Computed values

## bare cubic TaN(100), distorted, reaction HfCpCl3 → Hf(C5H5)Cl2* + Cl* (HfCpCl3 = trichloro(cyclopentadienyl)hafnium), 1.54 nm² cell
r²SCAN+rVV10 results
remark: this method missed its lab check on barriers; a structure isn't fully relaxed; its electronic state is in doubt; the ideal slab's distortion is peculiar to this cell
barrier height measured from the adsorbed state: 1.09 eV

## 1 ML H(fcc)/Ru(0001), reaction RuCp2 → Ru(C5H5)* + C5H5* (RuCp2 = bis(cyclopentadienyl)ruthenium), A = 1.01 nm² per cell
optB88-vdW//r²SCAN+rVV10 results
remark: r2SCAN+rVV10 missed its lab check on barriers; the saddle covers only part of the step; the saddle may be that of another motion
barrier height measured from the adsorbed state: 1.98 eV
E<sub>TS</sub> relative to the separated reactants: 1.32 eV

## hydroxylated wurtzite ZnO(0001), with 5.6 bridging OH per nm², reaction C4H9S* → C4H8 + SH* at a full inhibitor layer of butanethiol (bound by BuSH + OH* → C4H9S* + H2O; 5.5 per nm²), 1.44 nm² cell
HSE06-D3(BJ)//r²SCAN+rVV10 results
remark: r2SCAN+rVV10 missed its lab check on layers' densities and losses; the polar slab has an unscreened field
activation energy (E<sub>act</sub>): 2.94 eV
reaction energy before product desorption: 1.03 eV
ΔE<sub>rxn</sub> to the separated products: 1.44 eV
by-product desorption energy: 0.41 eV

## TiN (100), bare, reaction NiCp2 → C10H9Ni* + H* (by C-H scission, with the H going to the surface's N; NiCp2 = bis(cyclopentadienyl)nickel), A = 1.16 nm² per cell
RPBE//r²SCAN+rVV10 results
remark: r2SCAN+rVV10 missed its lab check on barriers; a higher saddle may lie on the way; a lower path may exist; the adsorbed molecule has a nearly broken bond
barrier height measured from the adsorbed state: 1.42 eV

## bare NiAl(110), reaction [C6H6N]* + Ru(EtCp)2 → EtCp* + [C6H6N]Ru(EtCp) (Ru(EtCp)2 = bis(ethylcyclopentadienyl)ruthenium) at a full inhibitor layer of aniline (bound by aniline → C6H6N* + ½ H2; 4.3 per nm²), less one molecule per cell,, 0.92 nm² cell
r²SCAN+rVV10 results
remark: not checked against measurements; a higher saddle may lie on the way; a lower path may exist; crowded by its periodic images; from a constrained structure, not a true saddle
barrier height measured from the adsorbed state: 4.19 eV

## bare amorphous HfO<sub>2</sub> substrate, reaction Ru(dmbd)(CO)3 → Ru(dmbd)(CO)2* + CO (Ru(dmbd)(CO)3 = tricarbonyl(2,3-dimethylbutadiene)ruthenium), A = 1.19 nm² per cell
r²SCAN+rVV10 results
remark: this method missed its lab check on barriers; a lower path may exist; one patch of a glass that a learned potential made
barrier height measured from the adsorbed state: 1.32 eV
E<sub>TS</sub> relative to the separated reactants: -0.05 eV

## disordered RuO<sub>2</sub>/Ru(0001) with 3.8 OH nm⁻², a stand-in for ruthenium's native oxide, reaction [C4H9S]* + MoCl5 → Cl* + [C4H9S]MoCl4 at a full inhibitor layer of butanethiol (bound by BuSH + OH* → C4H9S* + H2O; 3.8 per nm²), less one molecule per cell,, A = 1.57 nm² per cell
rev-vdW-DF2//r²SCAN+rVV10 results
remark: not checked against measurements; from a constrained structure, not a true saddle; its electronic state is in doubt; one patch of a glass that a learned potential made; the adsorbed precursor is ionized, so this holds only at about one per cell; the reference layer relaxed to a lower form
barrier height measured from the adsorbed state: 0.25 eV

## bare W<sub>2</sub>N(001) with the tetragonal β-Mo<sub>2</sub>N structure, reaction Ru(EtCp)2 → C14H17Ru* + H* (by C-H scission, on the surface's metal atoms; Ru(EtCp)2 = bis(ethylcyclopentadienyl)ruthenium), A = 1.46 nm² per cell
RPBE//r²SCAN+rVV10 results
remark: r2SCAN+rVV10 missed its lab check on barriers; crowded by its periodic images; its electronic state is in doubt; the adsorbed molecule has a nearly broken bond; the slab has a lower form
barrier height measured from the adsorbed state: 0.18 eV

## Pt(111) (clean surface), reaction C4H9S* → C4H8 + SH* at a full inhibitor layer of butanethiol (bound by BuSH → C4H9S* + ½ H2; 5.4 per nm²), A = 1.67 nm² per cell
rev-vdW-DF2//r²SCAN+rVV10 results
remark: r2SCAN+rVV10 missed its lab check on layers' densities and losses; a higher saddle may lie on the way; the reference surface relaxed to a lower form
activation energy (E<sub>act</sub>): 1.61 eV

## Cu(100) (clean surface), reaction MoCl5 → MoCl4* + Cl*, A = 1.01 nm² per cell
RPBE//r²SCAN+rVV10 results
remark: r2SCAN+rVV10 missed its lab check on barriers; the saddle may be that of another motion
barrier height measured from the adsorbed state: 0.22 eV
E<sub>TS</sub> relative to the separated reactants: -1.30 eV

## amorphous SiO2 with 4.1 OH per nm², reaction O-H* + Co(iPr-amd)2 → O-Co(iPr-amd)* + HiPr-amd (Co(iPr-amd)2 = bis(N,N'-diisopropylacetamidinato)cobalt), 1.45 nm² cell
optB88-vdW//r²SCAN+rVV10 results
remark: r2SCAN+rVV10 missed its lab check on barriers; from a constrained structure, not a true saddle; one patch of a glass that a learned potential made; the slab has a lower form
barrier height measured from the adsorbed state: 0.63 eV
E<sub>TS</sub> relative to the separated reactants: -1.24 eV

## Mo(110) (clean surface), reaction MoF6 → MoF5* + F* at a full inhibitor layer of butylphosphonic acid (bound by BuPO3H2 → PC4H10O3* + ½ H2; 5.9 per nm²), A = 1.54 nm² per cell
r²SCAN+rVV10 results
remark: not checked against measurements; a structure isn't fully relaxed; from a constrained structure, not a true saddle; its electronic state is in doubt; the adsorbed precursor is ionized, so this holds only at about one per cell; the inhibitors move aside, over an unknown barrier
barrier height measured from the adsorbed state: 5.49 eV